Computed values

According to r²SCAN, Fe7Ti5O18 (P1) has a volume of 10.3 Å³ per atom.